First-principles data

## cubic TiNbVAl (F-43m)
r2SCAN results
site moments (Ti): -0.81 μB
site moments (Nb): -0.38 μB
site moments (V): 2.10 μB

## orthorhombic osmium(VII) oxide pentafluoride (OsOF5) (Pnma)
r2SCAN+rVV10 results
site moments (Os): 0.36 μB
site moments (O): -0.08 μB

## rhombohedral CuMnIn4Se8 (R3m)
r2SCAN+rVV10 results
site moments (Cu): -0.12 μB
site moments (Mn): 4.08 μB

## trigonal BaMnRuO6 (P312)
r2SCAN+U results
site moments (Mn): 2.52 μB
site moments (Ru): -0.96 μB

## orthorhombic Fe3Ni2 (Immm)
r2SCAN results
site moments (Ni): 0.84 μB
experiment: Fe0.6Ni0.4 (alloy, Fm-3m): ordered moment 0.83 μB (polycrystal, for Ni, 298 K, disordered, neutron scattering)

## orthorhombic Mg6MnPt5 (Immm)
r2SCAN results
site moments (Mn): 4.05 μB

## monoclinic K2BaPuBr8 (P2/m)
r2SCAN+U results
site moments (Pu): 4.05 μB

## rhombohedral Ag2CuBrCl3 (R-3m)
r2SCAN results
site moments (Cu): 0.37 μB
site moments (Br): 0.12 μB
site moments (Cl): 0.08 μB

## monoclinic Rb2Co(SO4)2·6H2O (P21/c)
r2SCAN+U results
site moments (Co): 2.64 μB

## MnAuZn2 (I-4m2)
r2SCAN results
site moments (Mn): 3.99 μB
site moments (Au): 0.06 μB

## monoclinic Li5PtO5 (C2/m)
r2SCAN results
site moments (Pt): 0.36 μB

## C15 Laves phase CeRh2
r2SCAN results
site moments (Ce): 0.78 μB
site moments (Rh): -0.06 μB

## tetragonal Co4Rh (I4/m)
r2SCAN results
site moments (Co): 2.05 μB
site moments (Rh): 0.89 μB

## Tl2Sr2NpO6 (C2/m)
r2SCAN results
site moments (Np): 1.01 μB

## Ba3Nb2MoO9 (P-3m1)
r2SCAN+U results
site moments (Nb): -0.17 μB
site moments (Mo): 1.58 μB

## CuRuO3 (Im-3)
r2SCAN+U results
site moments (Ru): 1.11 μB
site moments (O): 0.13 μB

## tetragonal FeNiAs (P4/nmm)
r2SCAN results
site moments (Fe): 2.75 μB
site moments (Ni): 0.09 μB
site moments (As): -0.05 μB

## triclinic Tl2Ni(H2P2O7)2·2H2O (P-1)
r2SCAN+U+rVV10 results
site moments (Ni): 1.74 μB

## tetragonal K4FeSe4 (P42/nmc)
r2SCAN+rVV10 results
site moments (Fe): 3.21 μB
site moments (Se): 0.05 μB

## ZnNiMnTe3 (P21/m)
r2SCAN+rVV10 results
site moments (Ni): -0.49 μB
site moments (Mn): 4.05 μB

## trigonal SrYPuO6 (P-31c)
r2SCAN results
site moments (Pu): 1.16 μB
site moments (O): -0.06 μB

## Na2CePuBr8 (P2/m)
r2SCAN+U results
site moments (Ce): 1.01 μB
site moments (Pu): 4.80 μB

## monoclinic Mn4Ni4GeSi3 (Pm)
r2SCAN results
site moments (Ge): -0.11 μB

## orthorhombic MnCu6Zn5 (Immm)
r2SCAN results
site moments (Mn): 3.93 μB